Simulation summary

Within HSE06 hybrid DFT, substitutional C on the O site next to substitutional Ta on the Zr site in monoclinic ZrO$_{2}$ (charge 0, spin 1/2, on the O site with 4 Zr at a mean 2.21 Å, about C1 symmetry, nucleus: Zr with 6 O at 2.04 to 2.29 Å and 1 C at 2.35 Å, 2.35 Å from the atom with the most spin) (remark: this charge is never the stable one) is found to have a spin density integrated over the atom's Voronoi cell of 0.079 electrons, a net s-electron spin within the atom's projector augmented-wave sphere of 0.013 electrons, a p-orbital spin population in the atom's PAW sphere of 0.008 electrons, an integrated d spin density inside the atomic PAW sphere of 0.045 electrons and a f-projected spin magnetization within the atom's PAW sphere of 0.002 electrons.
H in place of one Ir atom 4.6 Å below the stepped Ir(211) surface (H sits at the side of the vacancy, whose formation is included) was studied in BEEF-vdW on rescaled rev-vdW-DF2 geometries (remark: the same calculation in rev-vdW-DF2 missed its lab check on pure metals), where its substitution energy of H for Ir, H from gaseous ½ H$_{2}$, Ir returned to solid Ir equals 2.12 eV.
the initial intermediate of acidic (H$_{3}$O⁺) hydrolysis of the Si-N bond in the silicon nitride cluster Si(NHSiH$_{3}$)(OH)$_{2}$-NHSiH$_{3}$ in water (3 further explicit waters, etchant at 1 mol/L, associative path; at this point: adduct) was studied in ωB97M-V/SMD//B3LYP-D4, where its Wiberg bond index of the Si–N bond to the leaving group equals 0.44 and its IAO partial charge of the leaving nitrogen atom equals -0.93 e.
A B-vacancy complex in cubic diamond (C) (spin-polarized, total moment 0 μB at charge state +1 and 1 μB at charge state 0) was studied in DD-r2SCAN, where its generalised configuration coordinate offset ΔQ between the +1 and 0 charge states equals 0.33 amu^½ Å and its largest atomic displacement between the +1 and 0 charge states equals 0.04 Å.
Substitutional Pt on the Al site in α-Al$_{2}$O$_{3}$ (charge -2, spin 1/2, about C1 symmetry, nucleus: O with 4 Al at 1.86 to 1.99 Å, 2.82 Å from the atom with the most spin) was studied in r2SCAN on HSE06 geometries (remark: this charge is never the stable one), where its electric quadrupole interaction constant eQV_zz/h of O-17 equals 2.45 MHz and its spin density integrated over the atom's Voronoi cell equals 0.005 electrons.
The etch step (*GeH)(*Si)2SiH + HF(g) → (*Si)2SiHF + *GeH2 (HF breaking the Si-Ge dimer bond) on dimerized Si$_{0.5}$Ge$_{0.5}$(100)-(2×1) with all dimer atoms singly capped by hydrogen (Si site with initial bond lengths Si–H 1.49 Å, Si–Si 2.35 and 2.36 Å, Si–Ge 2.46 Å, cleavage of the 2.46 Å bond, 1.22 nm² surface cell) was studied in transition-state theory on HSE06-D3(BJ)//r2SCAN+rVV10 with a ωB97M-V cluster correction (remark: r2SCAN+rVV10 missed its lab check on barriers; one random arrangement of the alloy), where its log10 of the rate constant in s⁻¹ for reaction from the adsorbed state at 25 °C equals -13.2 and its log10 of the rate constant in s⁻¹ for reaction from the adsorbed state at 250 °C equals -2.2.
Within rev-vdW-DF2//r2SCAN+rVV10, the reaction O-H* + SiH3(NiPr2) → O-SiH3* + HNiPr2 (first ligand exchange) on hydroxylated bixbyite Y$_{2}$O$_{3}$(111), OH_br density = 3.1 nm⁻² (br = bridging) (A = 1.94 nm² per surface cell) (remark: r2SCAN+rVV10 missed its lab check on barriers; a higher saddle may lie on the way; the path ends above the lowest product, and the step's own rise may be far lower) is found to have an overall activation energy, largest rise from any state to a later one, with desorption included of 1.06 eV.
Within LAK ΔSCF on r2SCAN geometries, an In atom (neighbours O at 2.00, 2.03, 2.05 and 2.12 Å; nearest metal Ga at 3.13 Å; 2.39 Å from the defect) at an O vacancy (charge +2; the missing O was bonded to 3 In and 1 Zn; nearest metals Zn at 2.1 Å, In at 2.3 Å, In at 2.4 Å, In at 2.6 Å and Ga at 3.8 Å) in a-InGaZnO (In:Ga:Zn = 3:1:1) (remark: not checked against measurements; a learned potential made the glass; without the cell's charged background, about 0.2 eV higher per unit of positive charge) is found to have a ΔBE(In 3d) relative to the In mean in the defect-free film of 0.84 eV.
An O atom (bonded to 4 In; 2.35 Å from the defect) at an O vacancy (charge +2; the missing O was bonded to 3 In and 1 Ga; nearest metals In at 2.1 Å, In at 2.2 Å, In at 2.6 Å, Ga at 2.6 Å and In at 3.6 Å) in amorphous In-Ga oxide (In:Ga = 3:1) was studied in HSE06 on r2SCAN geometries (remark: such values missed their lab check; a learned potential made the glass), where its C_Q(¹⁷O) equals -1.28 MHz.
Within ωB97M-V//ωB97X-D3(BJ), the product complex of the gas-phase reaction Al(CH3CH(CH3)O)(CH3)2 + Si(NH2)(OSiH3)3 → Al(CH3CH(CH3)O)(CH3)(NH2) + Si(CH3)(OSiH3)3 (singlet; second reactant: a molecular model of an amino group on oxide; surface modeled: silicon oxynitride) (remark: not checked against measurements) is found to have a H(298 K) − ΣH(free reactants, 298 K) of -126.7 kJ/mol.
Within non-spin-polarized r2SCAN+rVV10//rev-vdW-DF2, the surface reaction CH$_{3}$C(CH$_{3}$)NCHCHN(a) → CH$_{3}$C(CH$_{2}$)NCHCHN(a) + H(a) over NiAl(100) (remark: the same calculation in rev-vdW-DF2 missed its lab check; these minima needn't be the lowest) is found to have an E$_{a}$ (forward, from the last local minimum before the TS) of 0.680 eV and a barrier of the reverse reaction from the nearest minimum on the product side of the transition state of 0.508 eV.
An As interstitial in zinc-blende GaAs (spin magnetic moments of 0 and 1 μB in charge states +1 and 0, respectively, metastable in charge state 0) was studied in r2SCAN meta-GGA (remark: from an extrapolated curve; such values missed their lab check), where its Franck–Condon shift d$_{FC}$ in charge state 0, from the geometry of charge state +1 equals 0.60 eV.
the transition state of the gas-phase silylation YCp3 + SiH4 → Y(SiH3)Cp2 + CpH (on the singlet potential energy surface) was studied in ωB97X-D3(BJ), where its forming H–C bond length equals 1.28 Å and its forming-bond H-C Mayer BO equals 0.53.
the gas-phase ligand exchange Hf(N(CH3)2)3Cp + Zn(C2H5)2 → Hf(N(CH3)2)2(C2H5)Cp + Zn(N(CH3)2)(C2H5) was studied in r2SCAN-D4//ωB97X-D3(BJ) (remark: not checked against measurements), where its Δ$_{r}$H(298 K) equals 64.8 kJ/mol.
Within r2SCAN meta-GGA, an O atom (bonded to 1 Ga and 3 Zn; 2.96 Å from the defect) at interstitial H (charge -1; as H on metal; nearest metals Zn at 1.6 Å, In at 2.2 Å, Zn at 2.6 Å, Ga at 2.7 Å and Ga at 3.1 Å) in a-InGaZnO (In:Ga:Zn = 1:3:6) (remark: not checked against measurements; a learned potential made the glass; usually not the lowest form at this charge; includes a lasting rearrangement of the glass; without the cell's charged background, about 0.2 eV higher per unit of positive charge; with the core hole its sign may differ) is found to have an initial-state oxygen 1s core-electron binding energy minus its mean value in the film without defects of -0.26 eV and an initial-state O 1s core-level binding energy shift relative to the same atom in the defect-free structure of -0.04 eV.
Within r2SCAN+rVV10, the reaction Al(CH3)2* → AlCH3* + CH3* (decomposition of an adsorbed fragment; the group's CH3 moves to a surface Al atom that is bonded to its site, and its Al atom bonds to a surface As atom that is two bonds from its site) at two bonded surface atoms (Al-CH3 and As-Al(CH3)2) on AlAs (110) surface, otherwise clean (A = 1.36 nm² per surface cell) (remark: the surface rearranged as it relaxed) is found to have a TS distance between the C and Al atoms that become bonded of 1.98 Å, a TS distance between the Al and As atoms that become bonded of 3.80 Å, a transition-state interatomic distance of the Al–C bond broken in the reaction of 3.11 Å and a lower limit of the transition-state imaginary frequency of 32 1/cm.
Within ωB97M-V//ωB97X-D3(BJ), the gas-phase dipolar dissociation e⁻ + Co(CF$_{3}$)(CO)$_{3}$ → Co(CF$_{3}$)(CO)$_{2}$⁻ + CO⁺ + e⁻ (remark: not checked against measurements; the double hybrid and the other functionals disagree; a ground state's spin is unsure) is found to have an E$_{th}$ (thermochemical, 0 K) of 13.23 eV.
C on N's site next to Mg on Al's site in wurtzite AlN (space group P63mc) (charge +1, spin 1/2, about C1 symmetry) was studied in PBEsol on HSE06 geometries (remark: this charge is never the stable one), where its total aluminum spin population equals 0.10 electrons, its total carbon spin population equals 0.60 electrons, its total magnesium spin population equals 0.04 electrons and its total nitrogen spin population equals 0.26 electrons.
Substitutional vanadium on the Ga site in Al7 Ga1 N8 (space group Cm, no. 8) (alloy with an ordered atomic arrangement) was studied in DD-RSH-CAM (remark: this method missed its lab check on levels), where its zero-phonon line energy E$_{ZPL}$ for capture of an electron by the defect with charge +1 equals 3.67 eV, its lattice relaxation energy for electron capture by the +1 charge state equals 0.93 eV, its average phonon energy for electron capture in charge state +1 equals 97 meV, its lower bound on the electron–phonon coupling strength (Huang–Rhys S) for electron capture at defect charge +1 equals 9.6, its classical barrier height E$_{b}$ for radiationless electron capture at defect charge +1 equals 2.01 eV and its peak photon energy emitted if electron capture by the +1 charge state is radiative equals 2.74 eV.
Within r2SCAN molecular dynamics, the recoil ejection of N from the surface of β-Si3N4(0001) with 6.0 NH2 and 6.0 NH per nm² (kick along the outward normal to the N atom, which has 3 N-Si bonds to the surface and lies 2.10 Å below the highest atom, 1.50 nm² cell at 0 K, one trajectory after a recoil of 13.11 eV, the departing fragment being the kicked atoms with any ligands that hung on them, less any that have broken away) is found to have a restoring force acting on the outgoing fragment, t = 136.35 fs of 1.22 eV/Å, a restoring force acting on the outgoing fragment, t = 167.79 fs of 0.70 eV/Å and a restoring force acting on the outgoing fragment, t = 197.65 fs of -0.38 eV/Å.
The band of the in-plane vibration of H bonded to three Mo (mixed with the up-and-down vibration of H bonded to three Mo; the higher in wavenumber of 2 such; one mode per cell) at the reacting site before the step C5H5* + H* → CpH (earlier: CpH dissociates at a bond to H) on clean Mo(110) (in-plane cell area of 1.1 nm²) was studied in r2SCAN+rVV10, where its share of the assigned vibration in the band equals 79 %.
N_O near the SiO$_{2}$/Si$_{3}$N$_{4}$ interface (at a depth of 1.4 Å in amorphous SiO$_{2}$ from interface 2, 2-fold coordinated by Si) was studied in HISS (remark: one site in one model; the same calculation in HSE06 missed its lab check), where its Hubbard U of the defect level, U_eff, with q = 0 as the middle charge state equals 1.27 eV.
Within PBEsol on rescaled r2SCAN geometries, an isolated 1.47 nm thick (0001) slab of N1 Ta2 (space group P$\bar{3}$m1, no. 164) (slab of 9 atomic layers cleaved to leave Ta 1.26 Å above the underlying N plane on each face) (remark: not checked against measurements) is found to have an energy per atom relative to the bulk crystal at 0 K of 0.360 eV/atom and a (E − E$_{bulk}$)/A at 0 K (A the nominal surface area) of 3.20 J m-2.
Within r2SCAN meta-GGA, an O atom (bonded to 2 In and 2 Zn; 2.75 Å from the defect) at interstitial H (charge -1; as H on metal; nearest metals Zn at 1.6 Å, Zn at 1.9 Å, In at 2.2 Å, Zn at 3.0 Å and In at 3.4 Å) in amorphous indium-zinc oxide (1:2 In:Zn) (remark: not checked against measurements; a learned potential made the glass; usually not the lowest form at this charge; without the cell's charged background, about 0.2 eV higher per unit of positive charge; with the core hole its sign may differ) is found to have an initial-state oxygen 1s core-electron binding energy minus its mean value in the film without defects of 0.14 eV and an initial-state O 1s core-level binding energy shift relative to the same atom in the defect-free structure of -0.10 eV.